DFT results

* gaseous RuO3(OSi(OSiH3)3)(CH3): ωB97X-D3(BJ) (remark: a species has a lower, rearranged form) magnitude of the dipole moment 1.62 D
* gaseous Mo(CO)3(PF3), name: tricarbonyl(trifluorophosphine)molybdenum: ωB97M-V without VV10//ωB97X-D3(BJ) permanent electric dipole moment 4.39 D
* gaseous Ta(GeH3)Cl4, name: tetrachloro(germyl)tantalum: ωB97M-V without VV10//ωB97X-D3(BJ) permanent electric dipole moment 0.27 D
* gaseous Sc(vinyl)Cl2, name: dichloro(vinyl)scandium: ωB97M-V without VV10//ωB97X-D3(BJ) permanent electric dipole moment 3.27 D
* gaseous ZnMe2(NH2Me): PBE0-D3(BJ) total dipole moment 3.77 D, E(HOMO) -6.45 eV, calculated HOMO–LUMO gap 5.95 eV, zero point energy 358.5 kJ/mol, S°_298 415 J/(mol K), harmonic frequency of the strongest IR band 921 cm-1
* gaseous BCl2(AsH3), name: (arsine)dichloroboron: ωB97M-V without VV10//ωB97X-D3(BJ) permanent electric dipole moment 4.41 D
* gaseous Si(O)HBr, name: bromohydridooxosilicon: ωB97M-V without VV10//ωB97X-D3(BJ) permanent electric dipole moment 3.52 D
* gaseous OsH, name: osmium monohydride: ωB97M-V without VV10//ωB97X-D3(BJ) permanent electric dipole moment 1.53 D
* an isolated pair of neutral Sr and Ag atoms, lowest electronic state found, positive if the Ag end is positive: scalar-relativistic r2SCAN permanent dipole moment (PDM) at R = 1.3 Å -6.34 D, permanent dipole moment (PDM) at R = 1.4 Å -6.45 D, permanent dipole moment (PDM) at R = 1.5 Å -6.48 D, permanent dipole moment (PDM) at R = 1.6 Å -1.27 D, permanent dipole moment (PDM) at R = 1.8 Å -1.50 D, permanent dipole moment (PDM) at R = 2 Å -1.63 D
* gaseous GaBr3(NH2Me): PBE0-D3(BJ) total dipole moment 6.10 D, E(HOMO) -7.92 eV, calculated HOMO–LUMO gap 6.71 eV, zero point energy 186.4 kJ/mol, S°_298 441 J/(mol K), harmonic frequency of the strongest IR band 1060 cm-1
* gaseous YCp3(thf), thf: tetrahydrofuran: PBE0-D3(BJ) total dipole moment 5.06 D, E(HOMO) -5.26 eV, calculated HOMO–LUMO gap 4.78 eV, zero point energy 975.0 kJ/mol, S°_298 612 J/(mol K), harmonic frequency of the strongest IR band 791 cm-1
* gaseous BH3(AsH3): PBE0-D3(BJ) total dipole moment 3.76 D, E(HOMO) -8.67 eV, calculated HOMO–LUMO gap 7.98 eV, zero point energy 141.3 kJ/mol, S°_298 275 J/(mol K), harmonic frequency of the strongest IR band 2562 cm-1
* gaseous Hf(NHSi(OSiH3)3)I3: ωB97X-D3(BJ) magnitude of the dipole moment 3.72 D
* single gas-phase pair of neutral V and Mn atoms, sign convention: + for a positive Mn end, state: lowest found: scalar-relativistic r2SCAN permanent dipole moment (PDM) at R = 0.2 Å 0.87 D, permanent dipole moment (PDM) at R = 0.25 Å -1.19 D, permanent dipole moment (PDM) at R = 0.3 Å -1.31 D, permanent dipole moment (PDM) at R = 0.35 Å -1.39 D, permanent dipole moment (PDM) at R = 0.4 Å 0.12 D, permanent dipole moment (PDM) at R = 0.45 Å 1.26 D
* gaseous HNSi, name: iminosilylene: ωB97M-V without VV10//ωB97X-D3(BJ) permanent electric dipole moment 0.56 D, average static electronic dipole polarizability 5.45 Å³
* gaseous TeCl(NEtMe), name: chloro(ethylmethylamido)tellurium: ωB97M-V without VV10//ωB97X-D3(BJ) permanent electric dipole moment 2.62 D